DFT results

compound & system & theory & remark & transition level above valence band of 4H-SiC (+2/0) [eV] \\
\hline
C interstitial near the SiO$_{2}$/4H-SiC(1$\bar{1}$00) interface & 1.0 Å into the amorphous SiO2 from interface 2, bonded to 1 C + 1 O at charge +2, bonded to 1 C + 1 O + 1 Si at charge -2 & TASK & one site in one model; includes a wider rearrangement of the stack; the defect moves or rebonds away from this site; not converged with the cell's size; the same calculation in HSE06 missed its lab check & 0.01 \\